First-principles data

Formula	Symmetry	System	Theory	Result
Ag2ZnSiS4	Pmn21	(001) in-plane biaxial strain of -2%	PBEsol	softest optical mode frequency at q = 0 (negative if unstable) 35.70 cm-1; average electronic part of the relative permittivity 6.933; isotropically averaged refractive index n(λ → ∞) 2.633
Ti2TaNbC4	Pmm2	-	PBEsol	softest optical mode frequency at q = 0 (negative if unstable) 150.7 cm-1; electron-phonon coupling strength λ 0.522; mean free path le of conduction electrons at 300 K 6.422 nm
Cu5Si	P-62m	-	PBEsol	softest optical mode frequency at q = 0 (negative if unstable) 124.1 cm-1
ZrIn2Al	I4/mmm	-	PBEsol	softest optical mode frequency at q = 0 (negative if unstable) 94.84 cm-1; ρph(300 K) in the ab plane 11.55 uOhm cm; phonon-limited resistivity along the c axis at 300 K 11.99 uOhm cm; electron-phonon coupling strength λ 0.195; mean free path le of conduction electrons at 300 K 15.75 nm
La2RuP	Amm2	-	PBEsol	softest optical mode frequency at q = 0 (negative if unstable) 67.94 cm-1
beta-cristobalite SiO2	I-42d	uniaxial strain ∥ [100]: +3%	r²SCAN	softest optical mode frequency at q = 0 (negative if unstable) 108.8 cm-1
Ca2LaO3	P-3m1	-	r²SCAN	softest optical mode frequency at q = 0 (negative if unstable) 116.4 cm-1
AuCd-type MoIr	-	(001) in-plane biaxial strain of +2%	MACE-MPA-0 (machine-learned potential)	softest optical mode frequency at q = 0 (negative if unstable) 97.40 cm-1